Computed values

* beta-MgCl2 (P-3m1), sheet, 2 layers: rSCAN electron affinity 1.92 eV
* NaGeI₃ (P2₁/m), two-dimensional crystal, number of layers: 2: DFT-LDA electron affinity 3.66 eV
* 3R-WS₂, two-dimensional crystal, number of layers: 2: r²SCAN (remark: doubtful) electron affinity 3.88 eV
* Ag₂S (Cmcm), (010) facet, thickness t = 13.9 Å: r²SCAN electron affinity 4.40 eV; vs observed: Ag2S (P21/c): electron affinity 3.66 eV
* InTe (P6₃/mmc), two-dimensional crystal, number of layers: 3: PBEsol+D3 electron affinity 4.03 eV
* AlBN₂, thin (11-20)-oriented layer, approximately 9 Å thick, {110} in cubic notation, with arsenic replacing the outermost nitrogen: HSE06@PBE electron affinity 3.37 eV
* Bi2Sb2SeSTe4, sheet: GGA-PBEsol electron affinity 4.45 eV
* TiSnS₄ (C2/m), two-dimensional crystal, number of layers: 2: r²SCAN electron affinity 6.41 eV
* phenacite-type Ge₃N₄, (0001) facet, thickness t = 7.7 Å: DFT-LDA electron affinity 5.42 eV
* 3C-SiC (F-43m), (110) surface, 4.6 Å film, hydrogen-capped: PBE0@PBE electron affinity 1.83 eV
* Cu₂InAlO₄ (C2/m), (010) facet, thickness t = 4.6 Å: GGA-PBE electron affinity 4.39 eV
* ScIn₂AlN₄, thin (010)-oriented layer, approximately 8 Å thick, indexed in the ordered unit cell, with Sb on the outermost N sites: GGA-PBE electron affinity 4.40 eV